DFT results

We ran PBEsol on rescaled r²SCAN geometries on (111) cleavage with H occupying interstitial sites on the fracture plane in Rh (Fm-3m) (5.33 H per nm² or 1 per 3 primitive cells of the plane, neutral cell, cut between atomic planes 2.19 Å apart) (remark: not checked against measurements; may be of another magnetic state) and found that its change in rigid work of separation per H atom relative to the pure crystal is -0.72 eV, its ideal cleavage strength (rigid separation, estimated at the opening where the r2SCAN stress peaks) is 34.4 GPa and its estimated change in peak cohesive stress (σ_max − σ_max,pure)/σ_max,pure at the r2SCAN peak-traction opening is -9.6 %.